With GGA-PBE, we obtain for tetragonal BiCaCs [#129] a mean atomic volume of 46 Å^3/atom.
With r²SCAN, we obtain for hexagonal Sn$_2$Cu$_2$VTi [#194] a net spin moment of 0.0 Bohr magnetons per atom.
With r²SCAN, we obtain for hexagonal Pt$_3$BaB$_2$ [#191] a crystal density of 13.61 g/cm^3, a cohesive energy of the solid of 5.67 eV/atom and a density of states at the Fermi energy of 0.347 per eV per atom.
Calculations on triclinic NiLiF$_3$ [#1] with r2SCAN+rVV10 yield a net spin moment of 0.2 Bohr magnetons per atom.
With GGA-PBE, we obtain for hexagonal Ga$_3$TiSc$_5$ [#182] a formation energy per atom of -0.5 eV/atom.
Calculations on Mo3O8Cl2 [P1] with r2SCAN+rVV10 yield a net spin moment of 0.0 Bohr magnetons per atom.
Calculations on hexagonal NiFeSi [#194] with r²SCAN yield a net spin moment of 0.0 Bohr magnetons per atom.
With HSE, we obtain for triclinic MnLi$_2$SiO$_4$ [#1] a Heyd–Scuseria–Ernzerhof (HSE06) energy gap E$_g$ of 4.73 eV.
Calculations on tetragonal Ni$_4$Y$_3$B$_4$C$_3$ [#139] with GGA-PBE yield a calculated band gap E$_g$ of 0.0 eV.
With r2SCAN+rVV10, we obtain for hexagonal TiSm$_3$Sb$_5$ [#193] (remark: 4f moments left out) a net spin moment of 0.0 Bohr magnetons per atom.
With r2SCAN+U, we obtain for monoclinic CrAgF$_3$ [#15] a formation energy per atom of -2.1 eV/atom.
With HSE, we obtain for orthorhombic BiAgCa$_2$S$_4$ [#65] a calculated band gap E$_g$ of 1.4 eV.
With GGA-PBE, we obtain for Ti3BeBO [Cmcm] a shear modulus of 135.1 GPa and a modulus of elasticity of 325 GPa.
Calculations on tetragonal GaIr$_2$Nb$_2$Sb [#122] with HSE yield a calculated band gap E$_g$ of 1.0 eV.
With constrained RPA (on r2SCAN's bands without spin), we obtain for wolframite WNiO$_4$ (bands: r2scan) a cRPA Hubbard U for the frontier d bands of 2.7 eV, an intra-atomic exchange parameter J$_{cRPA}$ for the frontier d states of 0.47 eV, a U_cRPA/W for the frontier d states of 2.50 and an interionic electron-transfer cost normalised to the hopping-induced spread of the orbitals of 3.27.
With r²SCAN, we obtain for hexagonal AuYbAs [#186] (no spin) a crystal density of 11.40 g/cm^3, a cohesive energy of the solid of 3.75 eV/atom and a density of states at the Fermi energy of 0.12 per eV per atom.
Calculations on zircon-type NbBO$_4$ with GGA-PBE yield a bulk modulus B of 251 GPa.
With r2SCAN+rVV10, we obtain for monoclinic CuF2 [P21/c] a crystal density of 4.98 g/cm^3, an energy above the convex hull of competing phases of -210 meV atom⁻¹ and a cohesive energy of the solid of 3.82 eV/atom. In the lab, it shows a density of 4.85 g/cm³ and a cohesive energy of 3.55 eV per atom (heats of formation).
With r²SCAN, we obtain for Rb2SiTe3 [C2/m] a net spin moment of 0.0 Bohr magnetons per atom.
With HSE, we obtain for KSnAs [P-43m] a calculated lowest direct bandgap of 1.28 eV.
Calculations on rhombohedral Co$_4$Ag$_3$O$_8$ [#166] with r²SCAN yield a calculated band gap E$_g$ of 0.0 eV.
Calculations on tetragonal La$_2$CsI$_4$Br [#140] with HSE06+D3 yield a calculated band gap E$_g$ of 0.7 eV.
Calculations on orthorhombic NiCsO$_2$ [#63] with r2SCAN+rVV10 (remark: the magnetic order is undecided) yield a maximum on-site magnetic moment of 0.63 μ_B and a μ$_{0M}$ of 0.00 T.
Calculations on cubic Mg$_3$Tm [#221] with r²SCAN (remark: 4f moments left out) yield a net spin moment of 0.0 Bohr magnetons per atom.